Crystal; System; Functional; Remark; Result
Si–Si bond scission in SiHF2-SiH3 (Si cluster model) by aqueous F⁻ in the presence of NH4⁺; 3 further explicit waters, etchant at 1 mol/L, its parts already together, associative path; DLPNO-CCSD(T)/CBS//B3LYP-D4 plus ωB97M-V/SMD solvation; this method missed its lab check; "Gibbs energy barrier at 25 °C (largest rise from the reactants or any minimum reached first, even off the path) 76.9 kJ/mol; log10 of the Eyring rate per bond in s⁻¹ (25 °C, 1 mol/L of preassociated etchant) -0.7"
h-boron nitride; boron–magnesium defect pair (B_{N}–Mg_{B}), at the measured lattice, charge +2, spin 1/2, about Cs symmetry, nucleus: B with 2 N at 1.42 to 1.48 Å, 2.9 Å from the atom with the most spin, mean of 2 alike; r2SCAN on HSE06 geometries; -; "quadrupole coupling eQVzz/h of ¹¹B 3.05 MHz; net spin on the atom (in its Voronoi cell) 0.076 electrons"